DFT results

FeRh15O24 (P1) (gap: HSE06, wavelength: 365, period: 100, width: 30, height: 150) was studied in Meep, on r2SCAN+U with the gap of HSE06, where its wire-grid extinction ratio at 365 nm equals 41.1 dB and its wire-grid transmittance at 365 nm equals 58 %.
NaPb2LaSnSe5 (P1) was studied in Meep, on r2SCAN with the gap of HSE06, where its wire-grid extinction ratio at 365 nm equals 48.8 dB and its wire-grid transmittance at 365 nm equals 59 %.
Within an index that was given by hand, 3R-molybdenum disulfide (gap: HSE06, wavelength: 365, period: 100, width: 30, height: 150) (remark: a lower bound, with an index that was given by hand) is found to have a wire-grid extinction ratio at 365 nm of 67.6 dB.
Within Meep, on r2SCAN, NbNi2Zn (Fm-3m) (gap: HSE06, wavelength: 365, period: 100, width: 30, height: 150) is found to have a wire-grid extinction ratio at 365 nm of 43.5 dB and a wire-grid transmittance at 365 nm of 63 %.
Ag2Mo3O9 (P-3m1) was studied in Meep, on r2SCAN, where its wire-grid extinction ratio at 365 nm equals 14.2 dB and its wire-grid transmittance at 365 nm equals 72 %.
Within Meep, on r2SCAN, YMgGe (I4/mmm) is found to have a wire-grid extinction ratio at 365 nm of 32.1 dB and a wire-grid transmittance at 365 nm of 65 %.
Ca12Al8Sb15As (Pm) (gap: own, wavelength: 365, period: 100, width: 30, height: 150) was studied in Meep, on r2SCAN with the gap of VASP's r2SCAN, where its wire-grid extinction ratio at 365 nm equals 48.4 dB and its wire-grid transmittance at 365 nm equals 60 %.
Within Meep, on r2SCAN, ScPtAs (F-43m) is found to have a wire-grid extinction ratio at 365 nm of 32.4 dB and a wire-grid transmittance at 365 nm of 64 %.
AgCuO2 (P63/mmc) was studied in Meep, on r2SCAN+U with the gap of HSE06, where its wire-grid extinction ratio at 365 nm equals 26.9 dB and its wire-grid transmittance at 365 nm equals 65 %.
Re5NiOs4 (Pmma) was studied in Meep, on r2SCAN, where its wire-grid extinction ratio at 365 nm equals 45.5 dB and its wire-grid transmittance at 365 nm equals 62 %.
Within Meep, on r2SCAN, Sc5Sb4Se (I4/m) is found to have a wire-grid extinction ratio at 365 nm of 28.3 dB and a wire-grid transmittance at 365 nm of 65 %.
HfPdGe (F-43m) was studied in Meep, on r2SCAN with the gap of HSE06, where its wire-grid extinction ratio at 365 nm equals 55.6 dB and its wire-grid transmittance at 365 nm equals 57 %.
NaLi11Ag6BiSb5 (P-4m2) (gap: HSE06, wavelength: 365, period: 100, width: 27, height: 150) was studied in Meep, on r2SCAN with the gap of HSE06, where its wire-grid extinction ratio at 365 nm equals 54.2 dB and its wire-grid transmittance at 365 nm equals 66 %.
MgTaVCoIr2Sb3 (Cm) (gap: HSE06, wavelength: 365, period: 100, width: 27, height: 150) was studied in Meep, on r2SCAN with the gap of HSE06, where its wire-grid extinction ratio at 365 nm equals 57.6 dB and its wire-grid transmittance at 365 nm equals 65 %.
Within Meep, on r2SCAN, TiSn5O3 (P21) is found to have a wire-grid extinction ratio at 365 nm of 35.5 dB and a wire-grid transmittance at 365 nm of 64 %.
ScNb3O6 (P6322) was studied in Meep, on r2SCAN with the gap of HSE06, where its wire-grid extinction ratio at 365 nm equals 21.0 dB and its wire-grid transmittance at 365 nm equals 70 %.
Within Meep, on PBEsol, LaAl2Si2 (P-3m1) (gap: HSE06, wavelength: 365, period: 100, width: 30, height: 150) is found to have a wire-grid extinction ratio at 365 nm of 39.1 dB and a wire-grid transmittance at 365 nm of 65 %.
TaVN2 (P-6m2) was studied in Meep, on r2SCAN, where its wire-grid extinction ratio at 365 nm equals 32.0 dB and its wire-grid transmittance at 365 nm equals 64 %.
Within Meep, on r2SCAN, Sc2RuAl (Fm-3m) is found to have a wire-grid extinction ratio at 365 nm of 39.6 dB and a wire-grid transmittance at 365 nm of 63 %.
TaRe2B (Cmcm) (gap: HSE06, wavelength: 365, period: 100, width: 30, height: 150) was studied in Meep, on PBEsol, where its wire-grid extinction ratio at 365 nm equals 45.3 dB and its wire-grid transmittance at 365 nm equals 61 %.
LiYSi (P63/mmc) (gap: HSE06, wavelength: 365, period: 100, width: 30, height: 150) was studied in Meep, on PBEsol, where its wire-grid extinction ratio at 365 nm equals 23.0 dB and its wire-grid transmittance at 365 nm equals 66 %.
Y3HfInAlSi4 (Pm) (gap: HSE06, wavelength: 365, period: 100, width: 30, height: 150) was studied in Meep, on r2SCAN, where its wire-grid extinction ratio at 365 nm equals 35.8 dB and its wire-grid transmittance at 365 nm equals 66 %.
Within Meep, on r2SCAN with the gap of HSE06, SrGa2As2 (P63/mmc) is found to have a wire-grid extinction ratio at 365 nm of 47.9 dB and a wire-grid transmittance at 365 nm of 55 %.
Within Meep, on r2SCAN, Hf2BTe MAX phase is found to have a wire-grid extinction ratio at 365 nm of 25.5 dB and a wire-grid transmittance at 365 nm of 67 %.